Calculated properties

At the B3LYP-D4/C-PCM with no outer waters level, the WF(OH)₅²⁻ ion in water solution (octahedral, triplet) shows a W–F bond distance of 2.046 Å, a shortest W–O(hydroxo) bond distance of 1.999 Å and a longest W–O(hydroxide) bond length of 2.105 Å.
At the HSE level, gallium vacancy near the heterointerface of pseudomorphic Al₀.₅Ga₀.₅N grown on GaN(0001) (1.6 Å into the GaN from interface 2, the N face, (000-1), of GaN against Al0.5Ga0.5N, at a site bonded to 4 N) (remark: one site in one model; this method missed its lab check) shows a trap energy ET − Ev in GaN band-edge reference, vertical transition -1 → -2 of 2.42 eV, a lattice relaxation energy following the vertical -1 → -2 transition of 0.65 eV, a trap energy ET − Ev in GaN band-edge reference, vertical transition -2 → -1 of 1.21 eV, a lattice relaxation energy following the vertical -2 → -1 transition of 0.56 eV and a mass-weighted distortion ΔQ (-1/-2) of 1.6 amu^½ Å.
At the HSE level, Zn replacing Al near the interface of an amorphous Al₂O₃ layer on amorphous In₃GaZn₂O₈ (2.3 Å into the amorphous Al2O3 from interface 2, at a site bonded to 4 O) (remark: one site in one model; the glass itself may hold the carrier; this method missed its lab check; includes rebonding) shows a vertical CTL (0 → -1) referenced to the VBM of a-In₃GaZn₂O₈ of 2.05 eV, a lattice relaxation energy following the vertical 0 → -1 transition of 1.41 eV and a mass-weighted distortion ΔQ (0/-1) of 3.8 amu^½ Å.
At the r2SCAN+rVV10 level, a 4-atom Mg cluster on Si(111), with one CH3 on each top Si atom (lowest heaped or upright form) shows a d_min(Mg-Mg) in the cluster of 3.04 Å, a shortest interatomic distance to H in the surface of 3.53 Å, an overall charge state of the cluster from Bader charge analysis of 0.10 e, a Hirshfeld net spin population N↑ − N↓ of the cluster of 0.0 Bohr magnetons and an adhesion energy from a single-point free-cluster reference at the supported geometry (positive if bound) of 0.32 eV.
At the r2SCAN+rVV10 level, Ca/Zr co-substituted wurtzite AlN with cation-site fractions of 8.33% Ca and 8.33% Zr ((0001) film at +1% biaxial strain, one quasi-random Al40Ca4Zr4N48 cell, uniform polarization reversal through the layered hexagonal structure) shows a mean anion displacement relative to the cations of 1.092 Å and an effective charge of an anion over its travel of -3.03 e.
At the HSE06 on r2SCAN geometries level, an In atom (bonded to 5 O; 3.27 Å from the defect) at interstitial H (charge -1; as H on metal; nearest metals In at 1.9 Å, In at 1.9 Å, In at 3.1 Å, In at 3.3 Å and Zn at 3.4 Å) in amorphous In-Zn oxide (In:Zn = 5:1) (remark: such values missed their lab check, which had only other elements; a learned potential made the glass; usually not the lowest form at this charge) shows a C_Q(¹¹⁵In) of 207 MHz.
At the GGA-PBEsol level, randomly placed Cu atoms on Al sites in Al₃Sc (scandium trialuminide) in Pm-3m (5.8 per 100 lattice sites, or 8% of the Al sites) shows a N(EF) of 0.33 states/(eV atom).
At the HSE06 + one-dimensional multiphonon theory level, Ca on Ga's site next to P on N's site in wurtzite GaN in P63mc (net spin 1 μB at charge 0 and 0 μB at charge -1) (remark: the pair isn't bound at some charges; from an extrapolated curve; other routes probably dominate; such values missed their lab check badly, and real capture can be far faster) shows a σp (direct multiphonon, 300 K, q = -1) of 1.5e-17 cm², a σp (direct multiphonon, 150 K, q = -1) of 1.3e-17 cm², a σp (direct multiphonon, 450 K, q = -1) of 2.1e-17 cm², a Cp (300 K, direct multiphonon capture, defect charge q = -1 before capture) of 1.5e-10 cm³/s and an Ea(σp) near 300 K, q = -1 before capture of 0.02 eV.
According to r²SCAN, vanadium diffusion via vacancies in OsAl in Pm-3m (starting from V on Os's site and a vacancy of Os, whose lowest pair has V moved to Al's site) has a Bader charge on V at the saddle point of 1.11 e, a magnetic moment of V at the transition state of 0 Bohr magnetons, a saddle-point relaxation volume of 5.8 Å3, a minimum V-Os distance at the transition state of 2.35 Å and a minimum V-Al distance at the transition state of 2.73 Å.
At the binary-encounter-Bethe (BEB) theory on G0W0 levels//ωB97X-D3(BJ) level, gaseous NiCl2(cod) (name: dichloro(1,5-cyclooctadiene)nickel) (remark: not checked against measurements) shows a total EI cross section (70 eV) of 29.8 Å², a total EI cross section (100 eV) of 29.3 Å², a total EI cross section (200 eV) of 23.8 Å², a total EI cross section (500 eV) of 14.4 Å² and a total EI cross section (1000 eV) of 8.85 Å².
According to r2SCAN molecular dynamics, the recoil ejection of SiF(OH) from the surface of a-SiO₂ with OH (reconstructed) + 0.7 HF nm⁻² (kick along the outward normal to the group SiF(OH) as a whole, which has 2 Si-O bonds to the surface and whose Si lies 2.58 Å below the highest atom, 1.45 nm² cell at 0 K, one trajectory after a recoil of 15.68 eV, the departing fragment being the kicked atoms with any ligands that hung on them, less any that have broken away) (remark: a learned potential made the glass) has an E_kin,n of the outgoing fragment at 7.88 fs of 12.99 eV, an E_kin,n of the outgoing fragment at 17.37 fs of 8.14 eV, an E_kin,n of the outgoing fragment at 29.22 fs of 3.73 eV, an E_kin,n of the outgoing fragment at 46.73 fs of 1.72 eV, an E_kin,n of the outgoing fragment at 75.65 fs of 0.68 eV and an E_kin,n of the outgoing fragment at 110.39 fs of 0.68 eV.
At the detailed balance with unit sticking on rev-vdW-DF2 level, CHCNH₂ adsorbate on Al/Cu-terminated η2-CuAl(001) slab (axes b < c < a) (remark: this method missed its lab check on binding energies) shows a common logarithm of the desorption rate coefficient k_des in s⁻¹ at 200 °C of -9.0, a common logarithm of the desorption rate coefficient k_des in s⁻¹ at 300 °C of -4.3 and a common logarithm of the desorption rate coefficient k_des in s⁻¹ at 400 °C of -1.0.
At the HSE06 on r2SCAN geometries level, a Zn atom (bonded to 4 O at 1.96 to 2.02 Å) in amorphous In-Ga-Zn-O (In:Ga:Zn = 1:3:6) (defect-free, quenched sample 5) (remark: such values missed their lab check; a learned potential made the glass) shows a ⁶⁷Zn quadrupole coupling C_Q (eQV_zz/h) of 6.1 MHz.
At the PBEsol ΔSCF on r2SCAN+rVV10 geometries level, a surface Al atom (bonded to F and 2 N, and to F of the adsorbate; 1.8 Å below the adsorbate-free surface's top heavy atom) beside reacted CF2 (split into C (on Al and N) and 2 × F (on Al)) on AlN(0001) with 75% F coverage relative to the top-layer Al sites (coverage 1.00 per nm²) (remark: its lab check passed, but had no case like this; the slab has an unscreened polarization field; the slab's own field lowers the top's lines by roughly 0.55 eV against the substrate's; its calibration, in a metal, may not carry over; other products may be lower) shows an Al 2p3/2 core ionization energy (relative to the vacuum level of the surface with no adsorbate, calibrated using one experimental peak) of 80.59 eV.
At the GGA-PBEsol level, a single Ta adatom on monolayer h-BN under 1.5% of biaxial tension (remark: the same calculation in r2SCAN+rVV10 missed its lab check on barriers; functionals disagree on its spin) shows a lowest-barrier direction's hop activation energy of 0.339 eV.
According to HSE06 on r2SCAN geometries, an O atom (bonded to 3 In and 1 Zn; 3.84 Å from the defect) at interstitial H (charge -1; as a hydroxyl; nearest metals Zn at 2.5 Å, Zn at 2.6 Å, Zn at 2.6 Å, In at 2.7 Å and In at 2.8 Å) in amorphous In-Zn oxide (In:Zn = 2:1) (remark: such values missed their lab check; a learned potential made the glass; it may ionize in a larger cell; metals trap two of the electrons, and in HSE06 such forms are almost never as stable as charge +1) has a ¹⁷O quadrupole coupling C_Q (eQV_zz/h) of -2.00 MHz.